DFT results

crystal; symmetry; functional; remark; highest-frequency Γ mode without LO–TO splitting [1/cm]
Sb3As; R-3m; SOGGA; "doubtful: it relaxed to a cell whose proportions differ from the given one's by over 8%; without LO-TO splitting"; 162